{"compound": "Fe9Rh7", "space_group": "Pm-3m", "method": "r2SCAN meta-GGA", "atomic volume [A^3/atom]": 13}
{"compound": "RbV3F9", "space_group": "P6/mmm", "method": "r²SCAN+U", "atomic volume [A^3/atom]": 15}
{"compound": "TlCu2GaS4", "space_group": "I-42m", "method": "r2SCAN meta-GGA", "atomic volume [A^3/atom]": 20}
{"compound": "Bi2AsSe", "space_group": "R-3m", "method": "r²SCAN+rVV10", "atomic volume [A^3/atom]": 27}